Simulation summary

lone Zn atom on a substrate-free pristine 1T-HfSe2 single layer by RPBE on r2SCAN+rVV10 geometries (remark: the same calculation in r2SCAN+rVV10 missed its lab check) → binding energy at the most stable site, relative to the free atom (positive = bound) -0.13 eV
one W atom on free-standing pristine monolayer 1H-WSe2, at 2% biaxial tension by rev-vdW-DF2 on r2SCAN+rVV10 geometries (remark: the same calculation in r2SCAN+rVV10 missed its lab check; a lower state that displaces an atom of the sheet isn't counted) → binding energy at the most stable site, relative to the free atom (positive = bound) 4.31 eV
one Ir atom on a free-standing h-BN monolayer with a four-atom vacancy (one B atom plus its three nearest neighbors removed) by RPBE on r2SCAN+rVV10 geometries (remark: the same calculation in r2SCAN+rVV10 missed its lab check) → binding energy at the most stable site, relative to the free atom (positive = bound) 4.73 eV, transition-state energy for penetration relative to the free atom -4.68 eV, energy of the lowest-energy site referenced to the adatom on the pristine sheet -4.50 eV, transition-state energy for passing through the sheet, relative to an adatom on the pristine sheet -4.45 eV
one Nb atom on free-standing monolayer 1H-MoS2 with a 21.8° tilt boundary of pentagons and heptagons, with Mo-Mo bonds by HSE06+rVV10 on r2SCAN+rVV10 geometries (remark: the same calculation in r2SCAN+rVV10 missed its lab check) → binding energy at the most stable site, relative to the free atom (positive = bound) 7.01 eV, transition-state energy for penetration relative to the free atom -5.99 eV, energy of the lowest-energy site referenced to the adatom on the pristine sheet -4.32 eV, transition-state energy for passing through the sheet, relative to an adatom on the pristine sheet -3.30 eV
single Au atom on freestanding InSe monolayer with one Se vacancy in the top Se layer by r2SCAN+rVV10 (remark: this method missed its lab check) → binding energy at the most stable site, relative to the free atom (positive = bound) 3.26 eV, transition-state energy for penetration relative to the free atom -1.01 eV, lowest-energy-site energy with respect to bulk gold 0.55 eV, formation energy of the pass-through transition state, referenced to bulk Au 2.80 eV, energy of the lowest-energy site referenced to the adatom on the pristine sheet -2.22 eV, transition-state energy for passing through the sheet, relative to an adatom on the pristine sheet 0.03 eV
one Rh atom on free-standing monolayer 1H-WS2 with one S vacancy in the upper face by RPBE on r2SCAN+rVV10 geometries (remark: the same calculation in r2SCAN+rVV10 missed its lab check) → binding energy at the most stable site, relative to the free atom (positive = bound) 3.91 eV, transition-state energy for penetration relative to the free atom 1.83 eV, energy of the lowest-energy site referenced to the adatom on the pristine sheet -1.87 eV, transition-state energy for passing through the sheet, relative to an adatom on the pristine sheet 3.88 eV
lone zinc adatom on suspended monolayer graphene with a subnanometre one-ring pore (six C atoms removed) whose 6 edge atoms are each capped by one fluorine atom by HSE06+rVV10 on r2SCAN+rVV10 geometries (remark: the same calculation in r2SCAN+rVV10 missed its lab check; a lower state that displaces an atom of the sheet isn't counted; a site away from the opening is lower) → binding energy at the most stable site, relative to the free atom (positive = bound) 0.10 eV, energy of the lowest-energy site referenced to the adatom on the pristine sheet 0.06 eV
lone Ta atom on free-standing trigonal-prismatic (1H) monolayer MoS2 with two O replacing the stacked S pair of one column by r2SCAN+rVV10 (remark: this method missed its lab check; a lower state that displaces an atom of the sheet isn't counted) → binding energy at the most stable site, relative to the free atom (positive = bound) 5.51 eV, lowest-energy-site energy with respect to bulk tantalum 2.79 eV, energy of the lowest-energy site referenced to the adatom on the pristine sheet -2.39 eV
one W atom on a free-standing octahedral (1T) HfSe2 monolayer missing one Se atom from the upper face and a nearest Se atom from the lower face by rev-vdW-DF2 on r2SCAN+rVV10 geometries (remark: the same calculation in r2SCAN+rVV10 missed its lab check; includes a lasting relaxation of the sheet; the empty opening is metastable) → binding energy at the most stable site, relative to the free atom (positive = bound) 5.71 eV, energy of the lowest-energy site referenced to the adatom on the pristine sheet -0.79 eV
CuAl2 [I4/mcm], C-N pair (interstitial C and interstitial N), θ phase structure, 96-site supercell by PBEsol on rescaled r2SCAN geometries (remark: not checked against measurements) → binding energy of the lowest-energy configuration found (positive = attractive) 0.274 eV
one Y atom on unsupported monolayer 1H-MoS2 with a 21.8° tilt boundary of pentagon-heptagon pairs, S-S bonded by rev-vdW-DF2 on r2SCAN+rVV10 geometries (remark: the same calculation in r2SCAN+rVV10 missed its lab check) → binding energy at the most stable site, relative to the free atom (positive = bound) 5.69 eV, transition-state energy for penetration relative to the free atom -4.57 eV, energy of the lowest-energy site referenced to the adatom on the pristine sheet -3.16 eV, transition-state energy for passing through the sheet, relative to an adatom on the pristine sheet -2.03 eV
one Re atom on free-standing graphene with a six-atom hole (one ring) whose 6 rim atoms are replaced by O by r2SCAN+rVV10 (remark: this method missed its lab check; a second code binds it more weakly; a lower state that displaces an atom of the sheet isn't counted) → binding energy at the most stable site, relative to the free atom (positive = bound) 2.34 eV
individual Cr atom on a free-standing 1H-MoTe2 membrane with a single-atom Mo vacancy by HSE06+rVV10 on r2SCAN+rVV10 geometries (remark: the same calculation in r2SCAN+rVV10 missed its lab check) → binding energy at the most stable site, relative to the free atom (positive = bound) 6.55 eV, transition-state energy for penetration relative to the free atom -2.38 eV, energy of the lowest-energy site referenced to the adatom on the pristine sheet -5.44 eV, transition-state energy for passing through the sheet, relative to an adatom on the pristine sheet -1.27 eV
Al [Fm-3m], Ti_Al-B_i pair, 108-site supercell, pair separation 2.18 Å, 4 common host neighbors, B coordinated by 5 Al by PBEsol on rescaled r2SCAN geometries (remark: not checked against measurements; takes r2SCAN's k-mesh correction, which is too large for this functional; the interaction reaches far, so further shells and periodic images may matter) → Eb (positive if bound) 0.251 eV
Cu [Fm-3m], complex of an interstitial B atom and a substitutional Cl_Cu defect, supercell of 108 sites, d_pair = 1.95 Å, no host neighbors in common, CN(B–Cu) = 5 by RPBE on rescaled r2SCAN geometries (remark: not checked against measurements; the lone B has another site of nearly the same energy) → Eb (positive if bound) -0.243 eV
one Cs atom on free-standing monolayer 1T-PtS2 with one S vacancy in the upper face by RPBE on r2SCAN+rVV10 geometries (remark: the same calculation in r2SCAN+rVV10 missed its lab check) → binding energy at the most stable site, relative to the free atom (positive = bound) 2.55 eV, transition-state energy for penetration relative to the free atom 3.55 eV
Mn on pristine free-standing 1L h-BN (single atom) by HSE06+rVV10 on r2SCAN+rVV10 geometries (remark: the same calculation in r2SCAN+rVV10 missed its lab check) → binding energy at the most stable site, relative to the free atom (positive = bound) 0.18 eV, transition-state energy for penetration relative to the free atom 7.13 eV
single Ir adatom on freestanding graphene with a six-atom vacancy where one complete ring is removed by r2SCAN+rVV10 (remark: this method missed its lab check) → binding energy at the most stable site, relative to the free atom (positive = bound) 8.29 eV, lowest-energy-site energy with respect to bulk iridium -0.71 eV, energy of the lowest-energy site referenced to the adatom on the pristine sheet -7.10 eV
Ni single atom on free-standing 1L 1H-MoS2 with three S column vacancies about one ring by rev-vdW-DF2 on r2SCAN+rVV10 geometries (remark: the same calculation in r2SCAN+rVV10 missed its lab check) → binding energy at the most stable site, relative to the free atom (positive = bound) 4.91 eV, transition-state energy for penetration relative to the free atom -4.32 eV, energy of the lowest-energy site referenced to the adatom on the pristine sheet -1.49 eV, transition-state energy for passing through the sheet, relative to an adatom on the pristine sheet -0.90 eV
one cesium atom on an unsupported, defect-free hexagonal bilayer of SiO2 by RPBE on r2SCAN+rVV10 geometries (remark: the same calculation in r2SCAN+rVV10 missed its lab check) → binding energy at the most stable site, relative to the free atom (positive = bound) 0.15 eV, transition-state energy for penetration relative to the free atom 3.43 eV
one tin atom on an unsupported 1T-phase HfSe2 monolayer with one selenium vacancy on the upper side by rev-vdW-DF2 on r2SCAN+rVV10 geometries (remark: the same calculation in r2SCAN+rVV10 missed its lab check) → binding energy at the most stable site, relative to the free atom (positive = bound) 2.98 eV, transition-state energy for penetration relative to the free atom 0.00 eV, energy of the lowest-energy site referenced to the adatom on the pristine sheet -0.74 eV, transition-state energy for passing through the sheet, relative to an adatom on the pristine sheet 2.24 eV
lone Zr atom on a substrate-free pristine 1T-ZrS2 single layer by RPBE on r2SCAN+rVV10 geometries (remark: the same calculation in r2SCAN+rVV10 missed its lab check; may not be converged) → binding energy at the most stable site, relative to the free atom (positive = bound) 5.26 eV, transition-state energy for penetration relative to the free atom -3.10 eV
one N atom on free-standing monovacancy (V_C) graphene by RPBE-D3(0) on r2SCAN+rVV10 geometries (remark: barely checked against measurements) → binding energy at the most stable site (relative to the free atom, positive if bound) 11.49 eV, energy relative to ½ N2 (at its deepest site) -6.46 eV, energy relative to an adatom on the pristine sheet (at its deepest site) -10.84 eV
one Cr atom on suspended graphene with a tetravacancy of one C and its three nearest neighbours, mono-H-terminated at all 6 rim atoms by RPBE on r2SCAN+rVV10 geometries (remark: the same calculation in r2SCAN+rVV10 missed its lab check) → binding energy at the most stable site, relative to the free atom (positive = bound) 0.99 eV, energy of the lowest-energy site referenced to the adatom on the pristine sheet -1.04 eV